Computed values

RuIr2Si2 (space group P-3m1), (10-11) surface, 11.4 Å film by vdW-DF-C09 -> vacuum work function 4.80 eV
Ta4FeZn (space group P4/mcc), (101) surface, 5.8 Å film by HSE12 -> vacuum work function 4.39 eV
La3RhSe2, slab model of the (001) surface, ≈9-Å-thick layer with the outermost Se substituted by S, indices in the ordered crystal's lattice basis by DFT-PBEsol -> vacuum work function 2.53 eV
WRu2Si, slab model of the (110) surface, ≈8-Å-thick layer with the outermost Ru substituted by Ni, indices in the ordered crystal's lattice basis by DFT-r2SCAN -> vacuum work function 4.45 eV
YAl, slab model of the (001) surface, ~11 Å thick, outermost Al replaced by Si by DFT-r2SCAN -> vacuum work function 2.87 eV
W6Mo (space group I4/mmm), (001) surface, 11.0 Å film by DFT-r2SCAN -> vacuum work function 4.10 eV
Ti3W4, (0001) film, about 13 Å thick ({111} on the underlying cubic axes), with Ta for the outermost W by DFT-r2SCAN -> vacuum work function 3.76 eV
YScAuAg, (110) film, about 10 Å thick by DFT (LDA) -> vacuum work function 3.62 eV
Zr8NO2, slab model of the (10-10) surface, ≈12-Å-thick layer with the outermost O substituted by S, indices in the ordered crystal's lattice basis by DFT-HSE06 -> vacuum work function 3.18 eV
Ta3WSe8, two-dimensional crystal by DFT-r2SCAN -> vacuum work function 5.47 eV
Sc2Co3Al, (10-10) film, about 9 Å thick (on the ordered crystal's own axes), with Ni for the outermost Co by DFT-r2SCAN (remark: doubtful) -> vacuum work function 3.46 eV
LaAg4Al2, slab model of the (100) surface, ~10 Å thick, indexed on the ordered crystal's axes by DFT-r2SCAN -> vacuum work function 3.84 eV
Zr2PdAl, slab model of the (110) surface, ≈11-Å-thick layer by HISS -> vacuum work function 3.90 eV
Ba2IrO4(100) slab (space group I4/mmm, no. 139), t_film = 4.0 Å by DFT-PBEsol -> vacuum work function 2.63 eV
Sr2Ag2Ge(010) slab (space group C2/c, no. 15), t_film = 8.9 Å by DFT-PBEsol -> vacuum work function 2.94 eV
LaPdGa(10-10) slab (space group P-62m, no. 189), t_film = 12.4 Å by DFT-PBEsol -> vacuum work function 2.58 eV
LaAg2Sn(10-10) slab (space group P63/mmc, no. 194), t_film = 12.4 Å by DFT-PBEsol -> vacuum work function 3.24 eV
CaY2Ru, slab model of the (110) surface, ≈10-Å-thick layer with the outermost Ca substituted by Ba, indices in the ordered crystal's lattice basis by DFT-HSE06 -> vacuum work function 2.59 eV
Au5In2Sb2(11-20) slab (space group P-3m1, no. 164), t_film = 6.1 Å by HISS (remark: doubtful: the cell's symmetry or starting geometry may have kept it from a lower structure) -> vacuum work function 4.76 eV
MgSc2Hf(11-20) slab (space group R-3m, no. 166), t_film = 11.1 Å by r2SCAN+SOC -> vacuum work function 3.24 eV
NbW3Mo (space group Fmm2), (010) surface, 4.5 Å film by DFT-r2SCAN -> vacuum work function 4.62 eV
RuCo2Ni2Al5 (space group Cm), (11-20) surface, 8.1 Å film by DFT-HSE06 -> vacuum work function 4.84 eV
Mn2B (space group I4/mcm), (100) surface, 10.0 Å film by DFT-r2SCAN (remark: doubtful) -> vacuum work function 3.49 eV
InSnBi (space group F-43m), (110) surface, 10.3 Å film by DFT-PBEsol -> vacuum work function 4.12 eV
Co2CuAl3(101) slab (space group P4/mmm, no. 123), t_film = 13.4 Å by DFT-PBEsol -> vacuum work function 4.25 eV
Pt2NiAg (space group P4/mmm), (110) surface, 3.9 Å film by optPBE-vdW -> vacuum work function 5.39 eV
Ta2WB2, slab model of the (100) surface, ≈12-Å-thick layer with the outermost Ta substituted by Ti, indices in the ordered crystal's lattice basis by DFT-r2SCAN -> vacuum work function 3.99 eV
HfVS2Se2, Bi substituting for V in a sheet, 1 in 6 by DFT-r2SCAN -> vacuum work function 6.05 eV
Pd (palladium) (space group R-3m, no. 166), (0001) face, t_film = 13.6 Å by HSEsol -> vacuum work function 5.54 eV [observed: Pd (fcc (A1), Fm-3m): work function 4.99 eV]
LaIrPdGa2(100) slab (space group P4/nmm, no. 129), t_film = 8.5 Å by DFT-PBEsol -> vacuum work function 3.86 eV
PtTeSe4, Li dopant on a Pt site in a sheet, with 25% lithium by vdW-DF3-opt2 (remark: doubtful) -> vacuum work function 5.58 eV
CoNi2(0001) slab (space group P-3m1, no. 164), t_film = 6.0 Å by WC -> vacuum work function 4.84 eV